At the optB88-vdW level, a film with its surfaces parallel to the (100) planes of TaRu₂Ge (thickness ≈ 8 Å, indices referred to the ordered cell) shows a density of states within about 0.2 eV of the Fermi level of 0.865 states/eV per atom.
According to PBEsol, the (1 1 0) Mg₅AgSn₄ surface in P4/mmm, no. 123 (9.4 Å thick) (remark: doubtful) has a density of states within about 0.2 eV of the Fermi level of 0.374 states/eV per atom.
At the SG4 level, the (0 0 1) Ca₃Ir₄Sn₄ surface in I4̄3m, no. 217 (8.0 Å thick) shows a density of states within about 0.2 eV of the Fermi level of 0.722 states/eV per atom.
At the BLYP level, the (0 1 0) HfPdSb surface in Pnma, no. 62 (10.9 Å thick) shows a density of states within about 0.2 eV of the Fermi level of 0.567 states/eV per atom.
According to HSE06, CaNi2Ga2 in P4/nmm has a density of states within about 0.2 eV of the Fermi level of 0.446 states/eV per atom.
At the HSE06 level, a film with its surfaces parallel to the (100) planes of ScCoC₂ (ca. 12 Å thick, outermost cobalt exchanged for iridium) shows a density of states within about 0.2 eV of the Fermi level of 0.183 states/eV per atom.
At the v2-sregTM level, the (110) surface of YScInAl in F-43m (10.0 Å film) shows a density of states within about 0.2 eV of the Fermi level of 0.658 states/eV per atom.
At the PBEsol level, ScAlGe in P4/nmm, no. 129 shows a density of states within about 0.2 eV of the Fermi level of 0.525 states/eV per atom.
According to r²SCAN, a film with its surfaces parallel to the (100) planes of MoRu₂Ni (approximately 8 Å in thickness, {11-20}-oriented in the parent hexagonal frame, cobalt in place of the outermost nickel) has a density of states within about 0.2 eV of the Fermi level of 1.050 states/eV per atom, a spin polarisation near the Fermi level of -4.20 % and a largest spin moment on one atom of 1.970 μB.
According to HSE06, Pt2Ni in I4/mmm has a density of states within about 0.2 eV of the Fermi level of 0.355 states/eV per atom, a spin polarisation near the Fermi level of -19.93 % and a largest spin moment on one atom of 1.325 μB.
According to HSEsol, ScCoNiGe₂ in I4̄m2, no. 119 has a density of states within about 0.2 eV of the Fermi level of 0.309 states/eV per atom, a spin polarisation near the Fermi level of 9.93 % and a largest spin moment on one atom of 1.551 μB.
At the HSE12s level, the (0 1 0) ScPdAu₄ surface in C2/m, no. 12 (17.3 Å thick) shows a density of states within about 0.2 eV of the Fermi level of 0.348 states/eV per atom.
According to r²SCAN, the (1 0 0) TiTa surface in Cmmm, no. 65 (4.6 Å thick) (remark: doubtful) has a density of states within about 0.2 eV of the Fermi level of 1.636 states/eV per atom.
At the HSE12s level, the (0 0 1) YIrSn surface in Pnma, no. 62 (15.9 Å thick) shows a density of states within about 0.2 eV of the Fermi level of 0.477 states/eV per atom.
According to mBEEF, Hf2PdGe2 in P4/mbm has a density of states within about 0.2 eV of the Fermi level of 0.377 states/eV per atom.
At the r²SCAN level, the (010) surface of FeCo3Pd3 in Imm2 (3.5 Å film) shows a density of states within about 0.2 eV of the Fermi level of 0.694 states/eV per atom, a spin polarisation near the Fermi level of -50.29 % and a largest spin moment on one atom of 3.292 μB.
According to HSE06, the (1 0 1) Ti₅GaSb₂ surface in I4/mcm, no. 140 (6.9 Å thick) has a density of states within about 0.2 eV of the Fermi level of 0.563 states/eV per atom.
At the AM05 level, the (0 1 0) LaY₂RhPd₂Sn₃ surface in Amm2, no. 38 (19.4 Å thick) shows a density of states within about 0.2 eV of the Fermi level of 0.518 states/eV per atom.
At the PBEsol level, a film with its surfaces parallel to the (110) planes of TiNiCuAl (ca. 8 Å thick, outermost aluminum exchanged for iridium) shows a density of states within about 0.2 eV of the Fermi level of 0.832 states/eV per atom.
At the PBEsol level, the (112̄0) Al₂C surface in P3̄m1, no. 164 (6.2 Å thick) shows a density of states within about 0.2 eV of the Fermi level of 0.216 states/eV per atom.
According to v2-sregTM, GaAl₃N₃As in P3m1, no. 156 has a density of states within about 0.2 eV of the Fermi level of 0.114 states/eV per atom.
At the PBEsol level, a film with its surfaces parallel to the (110) planes of ScRu₂Bi (ca. 9 Å thick, outermost ruthenium exchanged for copper) shows a density of states within about 0.2 eV of the Fermi level of 0.394 states/eV per atom.
At the PBEsol level, Ir₂Sn₃ in C2/c, no. 15 shows a density of states within about 0.2 eV of the Fermi level of 0.363 states/eV per atom, a shear modulus (Hill average) of 34.88 GPa, a Young's modulus (Hill average) of 95.29 GPa, a Poisson's ratio (Hill average) of 0.366, a longitudinal speed of sound in a polycrystal of 3.785 km/s and a transverse speed of sound in a polycrystal of 1.740 km/s.
At the r²SCAN level, the (112̄0) Mg₄Ag₃Sn surface in R3̄m, no. 166 (11.8 Å thick) shows a density of states within about 0.2 eV of the Fermi level of 0.342 states/eV per atom.